Q: What does SevenNet-0 (machine-learned potential) give for Co8Fe4GaSi3 (space group Pm-3m, #221)?
A: The formation energy per atom is -0.37 eV per atom.

Q: What does r2SCAN+D3(BJ) give for GeH3Cl (monochlorogermane) (space group Cmc2_1, #36)?
A: The cell volume per atom is 15.9 Å³/atom.

Q: What does PBEsol+D3 give for In2Ga2GeO8 (space group C2/m, #12) ((001) biaxial strain, ε = -3%) (remark: doubtful)?
A: The hole eff. mass (directional harmonic avg.) is 5.464 m₀.

Q: What does PBEsol give for Pt5Ni7 (space group C222, #21)?
A: The density ρ is 15.25 g/cm3, the average nearest-neighbor distance ⟨dNN⟩ is 2.566 Å, the unit cell dimension a is 5.168 Å, the unit-cell parameter b is 7.412 Å, the c-axis length is 7.881 Å and the shortest Pt nearest-neighbor distance is 2.559 Å.

Task: estimate the TM result for CrRh2Pb (space group I4/mmm, #139) ((001) biaxial strain, ε = +1%).
Answer: density of states N(E) averaged over approximately EF ± 0.4 eV 0.597 states/eV per atom and largest on-site spin moment 3.040 μB

Task: estimate the N12-SX result for SiI4 (silicon(IV) iodide) (space group I-42m, #121).
Answer: theoretical energy gap 3.46 eV

Q: What does HSE06+D3 give for SnH2Br2 (space group C2/c)?
A: The theoretical Eg (direct) is 5.038 eV.

Q: What does BLYP+D3(BJ) give for AgAu3Al4O8 (space group R-3m, #166) (remark: without LO-TO splitting)?
A: The highest phonon wavenumber at q = 0 (without LO–TO splitting) is 703 cm⁻¹.

Q: What does OFR2 give for Zr2IrCo (space group R-3m) (remark: doubtful: it includes the strain energy of another functional's geometry)?
A: The formation energy per atom is -0.62 eV per atom.

Q: What does PBE0 give for ScAg2AsS4 (space group P2/m)?
A: The strong-absorption edge at α = 10 × 10⁴ cm⁻¹ is 2.732 eV, the reflectance (589 nm) is 34.21 %, the index of refraction n for 589 nm light is 3.818, the k (589 nm) is 0.002, the index of refraction n for 193 nm light is 1.746 and the k (193 nm) is 2.486.

Task: estimate the r2SCAN result for Ca3InNSb2 (space group Immm, #71).
Answer: cell volume per atom 25.0 Å³/atom

Task: estimate the SG4 result for BaLi2SiS3Se (space group P1, #1).
Answer: average electron effective mass 0.42 m₀